First-principles data

Formula	Space group	Case	Theory	Remark	Result	measured
Ti2NS2	P-3m1, no. 164	-	r²SCAN	-	net moment 0.00 μB per atom	-
Ba2YFeO5	P21/c, no. 14	-	r²SCAN+U	-	computed band gap 3.27 eV	-
AgSbSe	Pnma	-	r²SCAN+rVV10	-	net moment 0.00 μB per atom	-
NaZnIn2(PO4)3	C2/c, no. 15	-	r²SCAN	-	volume 12.1 Å³ per atom	-
TlIr3O6	Cmcm	-	r²SCAN	-	computed band gap 0.00 eV	-
Ga5IrSi3O15	P-1, no. 2	-	HSE	-	complexity factor of the electrons in HSE06 1; electron mass in HSE06, in the lightest direction 0.36 mₑ; electron mass in HSE06, in the heaviest direction 0.45 mₑ; least vertical distance from the electrons' band to the next, near its edge, in HSE06 0.97 eV; assured complexity factor of the electrons in HSE06 1; assured density-of-states mass of the electrons in HSE06 0.40 mₑ	-
ZnSe2O5	Pbcn, no. 60	start: r²SCAN	G0W0@r²SCAN	-	least direct gap by G0W0 from r2SCAN 5.28 eV; excess of the least direct gap over the band gap by G0W0 from r2SCAN 0.00 eV	-
HfO2	Pbcn	-	r²SCAN	-	bulk modulus 191 GPa	HfO2 (PbCl2 type, Pnma): bulk modulus 340 GPa
LaPt3Au2(11-20) surface	R3m, no. 160	-	DFT-LDA	-	surface energy 1.64 J/m²	-
hexagonal ε-NbN(10-10) surface	-	-	r²SCAN	-	surface energy 1.40 J/m²	-
Li2ZnSiS4	Pc	-	r²SCAN	-	electrons' distance to the next band at their edge 0.45 eV; holes' least distance to the next band, among the states near their edge 0.14 eV; hole mass in the lightest direction 0.92 mₑ; hole mass in the heaviest direction 2.40 mₑ; distance from the holes' edge to the other spin's 0.00 eV; holes' distance to the next band at their edge 0.24 eV	-
BaSrSn2S4	Pc, no. 7	-	r²SCAN+rVV10	-	density 4.46 g/cm³; energy above competing phases 11 meV/atom; cohesive energy 4.44 eV/atom	-
Ba3ZnO4(0001) surface	R-3c, no. 167	-	r²SCAN	-	ionization potential 3.24 eV	-
Ag2NiO2	C2/m, no. 12	-	r²SCAN	the magnetic order is undecided	largest atomic moment 0.88 μB; magnetisation 0.00 T; size of the spin polarisation at Fermi level 0.00 %; lead of parallel spins over the best other order 0.0 meV per magnetic atom	-
alpha-NaOH	Cmcm	scheme: MBD-FI, parts: layers	HSE06 without dispersion (on r²SCAN+rVV10's structures)	-	exfoliation energy in HSE06 without a dispersion term 1.8 meV/Å²	-
Ba3AgIO7(1 3 0) surface	Cmcm, no. 63	-	r²SCAN	-	surface energy 0.57 J/m²	-
Ba12BiV7O30(O2)	Cm	-	r²SCAN	-	density 5.40 g/cm³; energy above competing phases 41 meV/atom; cohesive energy 5.85 eV/atom	-
Hf5Si4	P41212	-	r²SCAN	-	energy of formation -0.84 eV per atom	-
NiPd15BeBi7	P1, no. 1	-	r²SCAN	-	bulk modulus 114 GPa	-
SrHf20Se12	R-3m, no. 166	-	r²SCAN	-	surface energy of the lowest termination of the easiest face 0.61 J/m²; work function of the lowest termination of the easiest face 3.02 eV	-
Au2Al3Pb	P-3m1	-	GGA-PBEsol	-	bulk modulus 74 GPa	-
Li3YI6	C2	-	r²SCAN+U, at the ground state's structure	-	estimated depth of Ce³⁺'s 5d level below the conduction band 0.91 eV	-
Hf2ZrGe3Sb2Te	Pnma, no. 62	-	r²SCAN+rVV10	-	energy of formation -0.63 eV per atom	-
Na3Li2NbO4(O2)	C2/c, no. 15	(0 1 0) slab	r²SCAN	-	surface energy 0.55 J/m²	-